Calculated properties

Within r2SCAN+rVV10, the c-BN(110)/InSe(0001) (P6̄m2) interface is found to have a work of separation of 0.335 J m-2, a minimum distance across the interface d_min of 3.26 angstrom and an interfacial dipole energy of 0.131 eV.

Ca₄As₂S (space group I4̄2d) was studied in r2SCAN+rVV10, where its net spin moment equals 0.00 Bohr magnetons per atom.

Within r2SCAN+rVV10, the vanadium telluride VTe₅ (space group Cmcm) is found to have a density of 6.03 g/cm^3, an E_hull (compound itself excluded from the hull) of 73 meV per atom, a cohesive energy of 3.11 eV/atom and a N(E_F) of 0.12 per eV per atom.

Within r2SCAN with hybrid band edges, the Al₀.₈Sr₀.₂O₁.₄–4H-SiC interface (remark: a learned potential made the glass) is found to have a valence band offset (barrier for holes from the semiconductor into the insulator) of 2.85 eV.

Within r²SCAN, the strontium zinc oxide SrZn₂O₃ (space group Cmc2₁) is found to have a r2SCAN electronic dielectric constant of 3.77.

Within HSE06 with r2SCAN's spin-orbit shift, a WSi₂N₄/GaSe heterobilayer is found to have a computed band gap of the bottom layer of 2.98 eV and a computed band gap of the top layer of 2.73 eV.

Within r2SCAN+rVV10, the Tl(0001)/lithium niobate-type LiNbO₃(112̄0) interface (remark: this method failed a lab check: a work of adhesion's change between two substrates) is found to have a work of separation of 0.400 J m-2, a work of adhesion (capped at twice the metal surface energy) of 0.399 J m-2 and a contact angle (CA) of 98.6 °.

the cubic SrF₂(110)/orthorhombic Sr₃Sn₂O₇(100) heterointerface was studied in r2SCAN+rVV10 with HSE06 band edges, where its band offset VBM(film) − VBM(substrate) equals -3.20 eV and its band offset CBM(film) − CBM(substrate) equals 1.75 eV.